When a neutral missing Ga atom in GaInO3 (R-3) (periodic cell with 40 atoms) is calculated with GGA-PBE, the mean outward shift of the defect site's first shell of neighbours is 0.218 Å and the largest shift of a host atom is 0.320 Å.

We ran GGA-PBE on a neutral missing Ru atom in AlRu2Nb (P4/mmm) (periodic cell with 32 atoms) and found that its mean outward shift of the defect site's first shell of neighbours is -0.038 Å and its largest shift of a host atom is 0.103 Å.